LuCuO₂ (space group R3̄m), temperature: 300 by r2SCAN -> four-phonon scattering rate of heat-carrying phonons normalized to their total rate at 300 K (Boltzmann equation, r2SCAN functional) 13 %, mean free path above which phonons carry half of the heat at 300 K (Boltzmann transport, r²SCAN) 171.5 nm